Relaxed structures from a DFT study of these cases:
- HfCl4 adsorbed on a full inhibitor layer of p-toluidine (bound by toluidine + OH* → C7H8N* + H2O; 4.2 per nm²) on amorphous HfO2 with 6.7 OH per nm²
- the reaction [C7H8N]* + HfCl4 → Cl* + [C7H8N]HfCl3 at a full inhibitor layer of p-toluidine (bound by toluidine + OH* → C7H8N* + H2O; 4.2 per nm²) on amorphous HfO2 with 6.7 OH per nm²
- the reaction O-H* + HfCl4 → O-HfCl3* + HCl at a full inhibitor layer of p-toluidine (bound by toluidine + OH* → C7H8N* + H2O; 4.2 per nm²) on amorphous HfO2 with 6.7 OH per nm²
- HfCl4 adsorbed on a full inhibitor layer of p-toluidine (bound by toluidine + OH* → C7H8N* + H2O; 4.2 per nm²), less one molecule per cell, on amorphous HfO2 with 6.7 OH per nm²
- the reaction HfCl4 → HfCl3* + Cl* at a full inhibitor layer of p-toluidine (bound by toluidine + OH* → C7H8N* + H2O; 4.2 per nm²), less one molecule per cell, on amorphous HfO2 with 6.7 OH per nm²
- the reaction O-H* + HfCl4 → O-HfCl3* + HCl at a full inhibitor layer of p-toluidine (bound by toluidine + OH* → C7H8N* + H2O; 4.2 per nm²), less one molecule per cell, on amorphous HfO2 with 6.7 OH per nm²
- the reaction [C7H8N]* + HfCl4 → Cl* + [C7H8N]HfCl3* at a full inhibitor layer of p-toluidine (bound by toluidine + OH* → C7H8N* + H2O; 4.2 per nm²), less one molecule per cell, on amorphous HfO2 with 6.7 OH per nm²

They can include metastable forms and reference structures, such as a clean host or a free molecule. Learned potentials proposed many of the starting structures, and made any amorphous part.

A slab (C28Cl4H42Hf29N4O59), relaxed in r2SCAN+rVV10 with the first 49 atoms held:
166
Lattice="11.0452 0 0 -0.3012 10.8186 0 0 0 32.5" pbc="T T F"
H 3.936 6.808 6
O 4.147 7.473 6.655
H 0.503 1.544 7.021
H 2.618 3.776 7.005
O 1.034 0.885 7.479
O 1.971 3.436 7.627
H 6.892 8.544 7.691
O 1.544 9.102 7.869
O 9.528 8.735 8.066
Hf 3.057 7.979 8.209
H 4.377 10.627 8.22
O 2.018 6.307 8.3
O 4.565 9.685 8.312
O 6.901 8.257 8.61
Hf -0.088 9.996 8.559
O 10.165 4.413 8.75
Hf 2.333 1.742 8.914
O 4.261 1.958 8.916
Hf 1.026 4.792 8.981
H 6.879 6.044 8.958
O 9.872 0.572 9.287
O 6.962 5.309 9.578
O 7.571 2.533 9.751
Hf 8.725 8.243 9.782
O 1.72 0.124 9.932
Hf 5.617 9.168 10.042
O 1.548 3.061 10.13
Hf 8.717 4.309 10.109
O 3.958 7.954 10.117
Hf 5.618 2.347 10.356
O 9.403 6.454 10.389
O 10.53 9.066 10.431
O 5.564 0.263 10.567
Hf 8.797 1.012 10.78
O 7.66 9.826 10.836
O 0.983 5.385 10.872
O 5.046 4.194 10.951
O 6.887 7.56 10.973
O 9.74 2.813 11.216
Hf 6.206 5.764 11.69
O 1.466 8.172 11.661
Hf 0.733 10.249 11.7
Hf -0.152 6.857 11.828
Hf 0.517 3.438 11.92
O 7.726 4.499 11.956
O 4.279 2.079 12.061
O 6.846 1.814 12.203
Hf 3.387 7.977 12.179
O 5.192 9.052 12.168
O 9.967 0.162 12.242
O 0.978 1.48 12.339
O 4.173 6.104 12.338
O 10.291 5.022 12.593
O 2.805 10.144 12.559
Hf 5.202 0.312 12.664
Hf 3.996 4.007 12.71
O 9.399 8.086 12.777
Hf 7.38 8.691 12.759
O 2.089 3.813 13.215
O 6.739 6.866 13.476
O 6.714 10.45 13.514
Hf 7.429 3.124 13.616
O 5.665 4.17 13.707
O 0.444 9.88 13.708
O 0.385 6.856 13.89
Hf 10.767 1.062 13.98
O 8.831 1.74 14.22
O 3.044 8.054 14.241
O 10.951 3.144 14.28
O 4.333 0.298 14.509
Hf 10.185 5.126 14.575
Hf 10.168 8.577 14.734
Hf 2.238 10.074 14.719
O 8.211 4.705 14.809
O 7.959 8.73 14.852
H 5.539 5.252 14.966
O 1.546 1.186 15.072
O 6.493 1.793 15.053
O 3.187 5.033 15.123
Hf 7.949 0.144 15.209
Hf 1.797 3.307 15.27
O 9.652 10.504 15.342
Hf 7.449 6.723 15.417
Hf 1.934 6.786 15.366
O 9.477 6.814 15.603
O 0.736 5.091 15.777
O 0.977 8.558 15.834
O 3.729 2.688 15.872
O 5.644 5.695 15.859
H 6.455 3.008 16.143
Hf 4.946 1.1 16.24
O 6.066 10.364 16.394
O 3.174 10.362 16.629
H 6.081 9.412 16.651
Hf 4.18 4.504 16.824
O 5.934 3.22 16.957
N 6.774 7.722 17.193
H 1.611 1.115 17.308
N 3.068 6.609 17.314
H 3.842 7.275 17.263
N 2.098 3.754 17.51
H 5.891 7.366 17.544
H 2.745 10.213 17.478
Cl 8.431 1.526 17.628
H 9.433 7.966 17.657
H 1.55 4.563 17.784
H 0.434 6.243 17.811
Cl 8.408 4.889 18.171
C 7.409 8.453 18.217
C 1.768 1.452 18.326
C 8.801 8.527 18.337
C 2.386 6.829 18.549
C 1.979 2.809 18.57
C 1.02 6.547 18.674
Hf 6.906 3.148 18.81
Cl 5.157 1.165 18.86
N 4.999 4.274 19.083
H 5.562 9.133 19.079
C 6.644 9.141 19.167
H 1.307 10.298 19.155
H 4.296 3.567 19.327
C 1.748 0.537 19.371
H 6.572 6.419 19.373
C 9.384 9.235 19.38
H 10.465 9.244 19.46
H 4.115 7.531 19.617
C 3.06 7.29 19.681
C 2.034 3.233 19.903
C 0.383 6.642 19.905
H 10.372 6.403 19.965
H 2.124 4.294 20.121
C 7.236 9.838 20.206
C 5.254 4.997 20.291
C 6.135 6.073 20.299
C 8.621 9.891 20.345
C 1.89 0.943 20.696
C 1.978 2.313 20.94
C 2.414 7.392 20.905
H 6.606 10.357 20.922
Cl 7.57 2.619 21.009
C 1.068 7.05 21.047
H 10.17 0.634 21.145
H 4.058 3.712 21.531
C 4.713 4.574 21.512
C 6.472 6.705 21.491
H 7.163 7.539 21.459
H 1.246 9.811 21.519
C 9.267 10.608 21.492
H 2.979 7.731 21.767
C 1.667 10.771 21.815
H 2.021 2.666 21.966
H 9.932 9.94 22.045
H 2.71 10.595 22.098
H 8.82 0.177 22.183
H 10.345 7.223 22.257
C 0.379 7.108 22.379
H 1.442 0.306 22.703
C 5.037 5.221 22.688
C 5.93 6.298 22.705
H 0.547 6.189 22.948
H 0.749 7.936 22.986
H 4.602 4.873 23.62
H 6.835 7.905 23.808
C 6.306 6.97 23.992
H 6.96 6.33 24.591
H 5.426 7.188 24.6

A slab (C28H42Hf28N4O59), relaxed in r2SCAN+rVV10 with the first 49 atoms held:
161
Lattice="11.0452 0 0 -0.3012 10.8186 0 0 0 30" pbc="T T F"
H 3.936 6.808 6
O 4.147 7.473 6.655
H 0.503 1.544 7.021
H 2.618 3.776 7.005
O 1.034 0.885 7.479
O 1.971 3.436 7.627
H 6.892 8.544 7.691
O 1.544 9.102 7.87
O 9.528 8.735 8.066
Hf 3.057 7.979 8.209
H 4.377 10.627 8.22
O 2.018 6.307 8.3
O 4.565 9.685 8.312
O 6.901 8.257 8.61
Hf -0.088 9.996 8.559
O 10.165 4.413 8.75
Hf 2.333 1.742 8.914
O 4.261 1.958 8.916
Hf 1.026 4.792 8.981
H 6.879 6.044 8.958
O 9.872 0.572 9.287
O 6.962 5.309 9.578
O 7.571 2.533 9.751
Hf 8.725 8.243 9.782
O 1.72 0.124 9.932
Hf 5.617 9.168 10.042
O 1.548 3.061 10.13
Hf 8.717 4.309 10.109
O 3.958 7.954 10.117
Hf 5.618 2.347 10.356
O 9.403 6.454 10.389
O 10.53 9.066 10.431
O 5.564 0.263 10.567
Hf 8.797 1.012 10.78
O 7.66 9.826 10.836
O 0.983 5.385 10.872
O 5.046 4.194 10.951
O 6.887 7.56 10.973
O 9.74 2.813 11.216
Hf 6.206 5.764 11.69
O 1.466 8.172 11.661
Hf 0.733 10.249 11.7
Hf -0.152 6.857 11.828
Hf 0.517 3.438 11.92
O 7.726 4.499 11.956
O 4.279 2.079 12.061
O 6.846 1.814 12.203
Hf 3.387 7.977 12.179
O 5.192 9.052 12.168
O 9.954 0.177 12.26
O 0.987 1.482 12.346
O 4.161 6.109 12.331
O 2.794 10.165 12.548
Hf 5.171 0.303 12.643
O 10.287 5.031 12.574
Hf 4.012 4 12.741
O 9.39 8.097 12.791
Hf 7.369 8.681 12.764
O 2.083 3.899 13.19
O 6.723 6.869 13.465
O 6.684 10.443 13.533
Hf 7.442 3.116 13.628
O 5.736 4.24 13.625
O 0.442 9.908 13.717
O 0.384 6.873 13.89
Hf 10.772 1.063 13.986
O -0.083 3.143 14.225
O 3.032 8.102 14.247
O 8.835 1.719 14.294
O 4.395 0.195 14.512
Hf 10.223 5.135 14.55
Hf 10.159 8.594 14.742
O 8.274 4.678 14.819
Hf 2.242 10.078 14.75
O 7.917 8.725 14.883
H 5.697 4.952 14.953
O 1.554 1.211 15.1
O 6.505 1.858 15.051
O 3.196 5.208 15.131
Hf 7.911 0.123 15.19
Hf 1.838 3.311 15.207
O 3.847 2.856 15.396
Hf 7.469 6.637 15.384
Hf 1.927 6.802 15.355
O 9.621 10.515 15.365
O 9.492 6.81 15.587
O 0.746 5.064 15.768
O 0.964 8.628 15.831
O 5.818 5.369 15.872
Hf 4.915 1.305 16.11
O 3.206 10.534 16.681
O 6.592 0.081 16.814
Hf 4.162 4.615 16.879
N 6.952 7.335 17.284
H 9.391 8.454 17.349
N 2.13 3.654 17.436
N 2.893 6.677 17.358
H 3.715 7.285 17.395
H 6.31 10.22 17.51
H 2.734 10.459 17.516
H 1.464 1.062 17.571
O 4.976 2.763 17.641
H 1.546 4.459 17.645
H 7.235 4.194 17.686
H 0.28 6.15 17.672
H 6.151 6.851 17.688
C 8.677 8.884 18.039
C 7.397 8.315 18.14
C 1.764 1.475 18.529
H 5.485 2.82 18.46
C 0.748 6.61 18.536
C 2.11 6.948 18.507
C 2.105 2.827 18.597
N 5.033 5.355 18.684
C 7.278 4.395 18.751
H 10.085 10.312 18.76
H 9.271 3.638 18.927
C 9.086 9.907 18.882
C 6.57 8.821 19.167
H 4.414 5.888 19.287
H 5.582 8.389 19.29
C 6.176 5.002 19.39
C 8.438 4.098 19.454
H 9.949 6.647 19.605
C -0.04 6.898 19.637
C 2.637 7.571 19.643
H 1.2 10.45 19.603
C 1.765 0.685 19.676
H 3.678 7.879 19.651
C 2.381 3.374 19.855
H 2.603 4.433 19.935
C 8.262 10.407 19.89
C 6.997 9.83 20.019
H 10.069 0.924 20.632
H 8.44 1.601 20.656
C 9.018 0.684 20.805
C 8.572 4.383 20.815
C 6.309 5.27 20.764
C 0.485 7.519 20.771
C 1.842 7.834 20.754
H 6.328 10.181 20.8
C 2.066 1.222 20.928
C 2.356 2.585 20.994
H 10.322 3.182 21.186
H 5.476 5.73 21.289
H 10.581 4.897 21.411
C 7.476 4.971 21.449
C 9.849 4.094 21.549
H 2.289 8.313 21.618
H 10.111 8.817 21.725
H 8.904 0.402 21.856
C 10.641 7.879 21.924
H 2.566 3.04 21.957
H 9.875 7.117 22.084
H 0.994 10.42 22.114
C 2.066 0.372 22.164
H 2.726 10.683 22.294
H 7.538 5.201 22.509
H 9.674 3.987 22.621
H 0.164 8.003 22.848
H 1.892 0.974 23.057

A slab (C28Cl3H41Hf29N4O59), relaxed in r2SCAN+rVV10 with the first 49 atoms held:
164
Lattice="11.0452 0 0 -0.3012 10.8186 0 0 0 32.5" pbc="T T F"
H 3.936 6.808 6
O 4.147 7.473 6.655
H 0.503 1.544 7.021
H 2.618 3.776 7.005
O 1.034 0.885 7.479
O 1.971 3.436 7.627
H 6.892 8.544 7.691
O 1.544 9.102 7.869
O 9.528 8.735 8.066
Hf 3.057 7.979 8.209
H 4.377 10.627 8.22
O 2.018 6.307 8.3
O 4.565 9.685 8.312
O 6.901 8.257 8.61
Hf -0.088 9.996 8.559
O 10.165 4.413 8.75
Hf 2.333 1.742 8.914
O 4.261 1.958 8.916
Hf 1.026 4.792 8.981
H 6.879 6.044 8.958
O 9.872 0.572 9.287
O 6.962 5.309 9.578
O 7.571 2.533 9.751
Hf 8.725 8.243 9.782
O 1.72 0.124 9.932
Hf 5.617 9.168 10.042
O 1.548 3.061 10.13
Hf 8.717 4.309 10.109
O 3.958 7.954 10.117
Hf 5.618 2.347 10.356
O 9.403 6.454 10.389
O 10.53 9.066 10.431
O 5.564 0.263 10.567
Hf 8.797 1.012 10.78
O 7.66 9.826 10.836
O 0.983 5.385 10.872
O 5.046 4.194 10.951
O 6.887 7.56 10.973
O 9.74 2.813 11.216
Hf 6.206 5.764 11.69
O 1.466 8.172 11.661
Hf 0.733 10.249 11.7
Hf -0.152 6.857 11.828
Hf 0.517 3.438 11.92
O 7.726 4.499 11.956
O 4.279 2.079 12.061
O 6.846 1.814 12.203
Hf 3.387 7.977 12.179
O 5.192 9.052 12.168
O 9.935 0.168 12.275
O 0.96 1.473 12.346
O 4.145 6.106 12.319
O 10.293 5.016 12.592
O 2.8 10.162 12.574
Hf 5.188 0.316 12.667
Hf 3.995 4.018 12.698
O 9.4 8.083 12.783
Hf 7.375 8.691 12.753
O 2.091 3.801 13.215
O 6.723 6.87 13.457
O 6.675 10.434 13.523
Hf 7.407 3.103 13.643
O 5.678 4.251 13.655
O 0.443 9.884 13.717
O 0.396 6.848 13.881
Hf 10.756 1.054 14.005
O 3.052 8.056 14.237
O 8.837 1.757 14.315
O -0.079 3.137 14.297
O 4.39 0.224 14.547
Hf 10.203 5.116 14.571
Hf 10.162 8.59 14.741
Hf 2.252 10.074 14.738
O 7.943 8.717 14.847
O 8.229 4.691 14.859
H 5.575 5.167 14.947
O 6.426 1.886 14.97
O 1.569 1.182 15.088
O 3.185 5.024 15.12
Hf 7.903 0.117 15.202
Hf 1.819 3.292 15.27
Hf 1.935 6.785 15.339
Hf 7.473 6.689 15.376
O 9.641 10.496 15.381
O 9.493 6.807 15.594
O 0.743 5.09 15.777
O 0.984 8.552 15.836
O 3.777 2.706 15.932
O 5.686 5.593 15.86
Hf 5.05 1.062 16.25
H 6.689 3.23 16.578
O 3.214 10.333 16.645
O 6.356 10.808 16.69
Hf 4.18 4.49 16.819
O 5.976 3.203 17.235
H 3.893 7.276 17.185
N 3.097 6.641 17.277
N 6.99 7.416 17.295
H 1.732 1.076 17.429
N 2.027 3.745 17.509
H 5.998 7.325 17.486
H 2.803 10.117 17.488
H 1.496 4.58 17.729
H 9.594 7.983 17.663
H 0.488 6.277 17.822
C 7.534 8.313 18.204
C 8.915 8.529 18.309
C 1.779 1.479 18.434
C 2.437 6.942 18.495
C 1.868 2.862 18.603
Cl 8.622 2.916 18.662
H 6.921 5.509 18.689
C 1.074 6.652 18.656
Cl 4.929 1.089 19.002
H 5.638 8.923 19.001
N 4.576 4.366 19.119
C 6.714 9.01 19.103
Hf 6.346 3.03 19.318
C 9.431 9.387 19.272
H 10.505 9.523 19.321
H 1.431 10.374 19.377
C 1.759 0.632 19.533
H 3.716 4.001 19.539
H 4.159 7.746 19.494
C 3.106 7.504 19.583
C 6.575 5.545 19.727
C 1.787 3.361 19.915
C 0.449 6.833 19.878
C 5.256 5.17 20.047
H 10.446 6.574 19.97
H 1.736 4.436 20.071
C 7.239 9.843 20.074
C 8.613 10.052 20.186
H 8.341 6.578 20.369
C 7.359 6.23 20.664
H 10.017 0.981 20.797
C 1.796 1.12 20.837
C 2.463 7.705 20.798
H 6.566 10.358 20.753
C 1.758 2.503 21.005
C 1.13 7.345 20.982
C 9.478 0.14 21.24
C 4.772 5.439 21.336
Cl 6.54 2.497 21.618
H 3.772 5.117 21.602
H 3.025 8.127 21.625
H 1.196 10.033 21.773
H 8.686 0.545 21.869
C 6.867 6.529 21.923
H 9.886 10.432 21.885
C 1.89 0.201 22.015
H 1.713 2.917 22.007
C 5.563 6.115 22.238
H 10.621 8.179 22.213
H 2.934 0.072 22.321
C 0.432 7.504 22.3
H 8.162 8.158 22.416
H 0.046 6.546 22.657
H 1.343 0.591 22.875
C 7.695 7.301 22.905
H 1.101 7.905 23.063
H 5.167 6.336 23.224
H 8.492 6.68 23.321
H 7.089 7.667 23.734

A slab (C28Cl4H42Hf29N4O59), relaxed in r2SCAN+rVV10 with the first 49 atoms held:
166
Lattice="11.0452 0 0 -0.3012 10.8186 0 0 0 32.5" pbc="T T F"
H 3.936 6.808 6
O 4.147 7.473 6.655
H 0.503 1.544 7.021
H 2.618 3.776 7.005
O 1.034 0.885 7.479
O 1.971 3.436 7.627
H 6.892 8.544 7.691
O 1.544 9.102 7.869
O 9.528 8.735 8.066
Hf 3.057 7.979 8.209
H 4.377 10.627 8.22
O 2.018 6.307 8.3
O 4.565 9.685 8.312
O 6.901 8.257 8.61
Hf -0.088 9.996 8.559
O 10.165 4.413 8.75
Hf 2.333 1.742 8.914
O 4.261 1.958 8.916
Hf 1.026 4.792 8.981
H 6.879 6.044 8.958
O 9.872 0.572 9.287
O 6.962 5.309 9.578
O 7.571 2.533 9.751
Hf 8.725 8.243 9.782
O 1.72 0.124 9.932
Hf 5.617 9.168 10.042
O 1.548 3.061 10.13
Hf 8.717 4.309 10.109
O 3.958 7.954 10.117
Hf 5.618 2.347 10.356
O 9.403 6.454 10.389
O 10.53 9.066 10.431
O 5.564 0.263 10.567
Hf 8.797 1.012 10.78
O 7.66 9.826 10.836
O 0.983 5.385 10.872
O 5.046 4.194 10.951
O 6.887 7.56 10.973
O 9.74 2.813 11.216
Hf 6.206 5.764 11.69
O 1.466 8.172 11.661
Hf 0.733 10.249 11.7
Hf -0.152 6.857 11.828
Hf 0.517 3.438 11.92
O 7.726 4.499 11.956
O 4.279 2.079 12.061
O 6.846 1.814 12.203
Hf 3.387 7.977 12.179
O 5.192 9.052 12.168
O 9.966 0.162 12.243
O 0.978 1.48 12.34
O 4.173 6.104 12.338
O 10.29 5.022 12.593
O 2.806 10.143 12.56
Hf 5.202 0.312 12.664
Hf 3.996 4.007 12.709
O 9.399 8.087 12.778
Hf 7.38 8.691 12.759
O 2.089 3.814 13.216
O 6.739 6.866 13.477
O 6.714 10.45 13.514
Hf 7.427 3.122 13.616
O 5.663 4.171 13.709
O 0.444 9.881 13.709
O 0.384 6.857 13.891
Hf 10.766 1.062 13.98
O 8.831 1.741 14.223
O 3.043 8.054 14.243
O 10.95 3.144 14.278
O 4.331 0.302 14.508
Hf 10.183 5.127 14.574
Hf 10.167 8.578 14.734
Hf 2.239 10.076 14.719
O 8.209 4.705 14.81
O 7.958 8.73 14.854
O 6.492 1.791 15.049
H 5.539 5.252 14.969
O 1.544 1.187 15.074
O 3.185 5.036 15.125
Hf 7.947 0.145 15.208
Hf 1.795 3.308 15.269
O 9.65 10.505 15.342
Hf 7.448 6.724 15.419
Hf 1.932 6.788 15.366
O 9.476 6.814 15.605
O 0.734 5.09 15.776
O 0.975 8.559 15.836
O 3.725 2.691 15.874
O 5.644 5.694 15.863
Hf 4.949 1.106 16.237
H 6.464 3.037 16.151
O 6.065 10.366 16.395
H 6.075 9.413 16.646
O 3.177 10.363 16.629
Hf 4.174 4.507 16.825
O 5.928 3.217 16.959
N 6.772 7.723 17.195
H 1.617 1.113 17.311
N 3.064 6.607 17.319
H 3.837 7.275 17.273
N 2.091 3.753 17.51
H 5.887 7.37 17.542
H 2.747 10.215 17.477
Cl 8.423 1.525 17.634
H 9.429 7.982 17.653
H 1.542 4.562 17.783
H 0.426 6.247 17.789
Cl 8.399 4.885 18.164
C 7.403 8.458 18.217
C 1.77 1.451 18.329
C 8.795 8.539 18.335
C 2.372 6.826 18.548
C 1.974 2.81 18.571
C 1.004 6.548 18.658
Hf 6.898 3.146 18.815
Cl 5.152 1.17 18.861
N 4.991 4.276 19.085
H 5.554 9.13 19.081
C 6.636 9.144 19.167
H 1.312 10.299 19.16
H 4.286 3.572 19.33
C 1.749 0.539 19.375
H 6.573 6.413 19.359
C 9.376 9.253 19.375
H 10.457 9.269 19.451
H 4.091 7.519 19.639
C 3.035 7.282 19.689
C 2.026 3.236 19.904
H 10.339 6.414 19.927
C 0.352 6.648 19.879
H 2.111 4.298 20.121
C 7.226 9.846 20.203
C 5.248 5.003 20.287
C 6.139 6.074 20.288
C 8.611 9.906 20.34
C 1.886 0.947 20.7
C 1.97 2.317 20.942
C 2.372 7.389 20.905
H 6.595 10.364 20.919
Cl 7.555 2.632 21.019
C 1.024 7.055 21.03
H 10.148 0.665 21.126
H 7.184 7.534 21.437
H 4.039 3.742 21.537
C 4.705 4.594 21.511
C 6.486 6.706 21.476
H 1.229 9.82 21.533
C 9.255 10.635 21.48
H 2.927 7.726 21.774
C 1.664 10.776 21.821
H 2.011 2.673 21.967
H 9.93 9.977 22.034
H 2.708 10.59 22.094
H 8.808 0.201 22.173
H 10.316 7.437 22.211
C 0.308 7.126 22.347
H 1.451 0.32 22.714
C 5.039 5.244 22.683
C 5.945 6.309 22.694
H 0.289 6.148 22.837
H 0.793 7.825 23.03
H 4.601 4.907 23.618
H 6.694 7.996 23.796
C 6.346 6.977 23.975
H 7.161 6.434 24.462
H 5.516 7.015 24.682

A slab (C28Cl4H42Hf29N4O59), relaxed in r2SCAN+rVV10 with the first 49 atoms held:
166
Lattice="11.0452 0 0 -0.3012 10.8186 0 0 0 32.5" pbc="T T F"
H 3.936 6.808 6
O 4.147 7.473 6.655
H 0.503 1.544 7.021
H 2.618 3.776 7.005
O 1.034 0.885 7.479
O 1.971 3.436 7.627
H 6.892 8.544 7.691
O 1.544 9.102 7.869
O 9.528 8.735 8.066
Hf 3.057 7.979 8.209
H 4.377 10.627 8.22
O 2.018 6.307 8.3
O 4.565 9.685 8.312
O 6.901 8.257 8.61
Hf -0.088 9.996 8.559
O 10.165 4.413 8.75
Hf 2.333 1.742 8.914
O 4.261 1.958 8.916
Hf 1.026 4.792 8.981
H 6.879 6.044 8.958
O 9.872 0.572 9.287
O 6.962 5.309 9.578
O 7.571 2.533 9.751
Hf 8.725 8.243 9.782
O 1.72 0.124 9.932
Hf 5.617 9.168 10.042
O 1.548 3.061 10.13
Hf 8.717 4.309 10.109
O 3.958 7.954 10.117
Hf 5.618 2.347 10.356
O 9.403 6.454 10.389
O 10.53 9.066 10.431
O 5.564 0.263 10.567
Hf 8.797 1.012 10.78
O 7.66 9.826 10.836
O 0.983 5.385 10.872
O 5.046 4.194 10.951
O 6.887 7.56 10.973
O 9.74 2.813 11.216
Hf 6.206 5.764 11.69
O 1.466 8.172 11.661
Hf 0.733 10.249 11.7
Hf -0.152 6.857 11.828
Hf 0.517 3.438 11.92
O 7.726 4.499 11.956
O 4.279 2.079 12.061
O 6.846 1.814 12.203
Hf 3.387 7.977 12.179
O 5.192 9.052 12.168
O 9.949 0.188 12.261
O 0.996 1.494 12.349
O 4.194 6.132 12.354
O 2.766 10.179 12.547
Hf 5.2 0.316 12.645
O 10.265 5.049 12.563
Hf 4.044 3.953 12.813
O 9.386 8.117 12.804
Hf 7.37 8.662 12.773
O 2.073 4.067 13.158
O 6.791 6.851 13.506
O 6.73 10.443 13.498
Hf 7.457 3.158 13.583
O 5.795 4.321 13.628
O 0.411 9.909 13.725
O 0.375 6.882 13.92
Hf 10.732 1.06 13.974
O 10.95 3.15 14.137
O 8.822 1.759 14.349
O 2.929 8.096 14.25
O 4.455 0.004 14.51
Hf 10.22 5.154 14.532
Hf 10.121 8.617 14.749
Hf 2.231 10.046 14.739
O 3.815 2.816 14.801
O 8.276 4.722 14.829
O 6.421 1.865 14.857
O 7.904 8.731 14.946
O 1.49 1.229 15.06
Hf 1.842 3.244 15.059
H 5.857 4.781 15.133
Hf 7.857 0.172 15.18
O 3.303 5.384 15.255
Hf 1.842 6.825 15.444
O 9.574 10.534 15.39
Hf 7.452 6.657 15.454
O 9.484 6.826 15.575
O 0.772 5.013 15.719
Hf 4.801 1.42 15.906
O 0.933 8.647 15.877
O 5.972 5.198 16.046
Cl 5.307 7.991 16.507
O 3.33 0.003 16.62
O 6.521 0.356 16.774
Hf 4.112 4.887 16.96
N 2.348 3.505 17.236
H 0.373 1.698 17.34
H 1.587 4.18 17.332
H 2.778 0.081 17.407
O 4.89 2.919 17.372
N 2.534 6.475 17.643
H 9.966 8.345 17.623
H 6.24 10.624 17.576
H 0.085 5.311 17.795
N 7.667 6.806 17.788
H 7.253 4.046 17.916
H 3.039 7.328 17.908
H 5.59 2.86 18.042
H 7.354 5.849 17.957
C 0.952 1.764 18.256
C 2.083 2.583 18.304
C 9.754 7.926 18.598
C 0.61 5.357 18.74
C 1.827 6.042 18.818
C 8.665 7.067 18.779
N 5.195 5.578 18.89
C 6.993 3.858 18.955
Hf 6.052 7.779 19.02
H 8.504 2.352 19.143
Cl 3.983 9.063 19.138
Cl 7.317 9.829 19.215
H 10.689 0.441 19.321
C 0.541 1.052 19.377
C 2.83 2.598 19.48
H 4.391 5.751 19.503
H 0.396 8.882 19.484
H 3.712 3.22 19.552
C 5.936 4.554 19.566
C 7.702 2.88 19.65
H 10.176 4.19 19.742
C 10.576 8.25 19.665
C 0.066 4.73 19.85
C 2.375 6.201 20.1
C 8.432 6.583 20.073
H 7.652 5.857 20.253
H 3.214 6.867 20.261
C 1.252 1.126 20.574
C 2.424 1.879 20.59
C 5.624 4.215 20.889
C 7.4 2.558 20.97
C 10.333 7.773 20.961
C 0.676 4.789 21.099
C 9.237 6.946 21.142
H 9.08 1.242 21.196
C 1.823 5.568 21.205
H 4.814 4.737 21.386
Cl 5.724 7.498 21.395
H 3.013 1.937 21.501
C 6.341 3.245 21.568
H 10.694 10.587 21.596
C 8.153 1.496 21.711
C 0.752 0.469 21.82
H 7.563 0.58 21.79
H 1.13 8.495 21.813
H 10.312 3.445 22
H 9.012 6.549 22.126
C 0.174 8.08 22.13
H 2.299 5.703 22.172
C 0.081 4.109 22.293
H 1.249 10.752 22.337
H 0.355 1.213 22.518
H 6.069 3.014 22.593
H 8.399 1.82 22.725
H 0.374 7.172 22.699
H 0.83 3.521 22.828
H 10.744 8.788 22.813
H 10.72 4.837 23.005
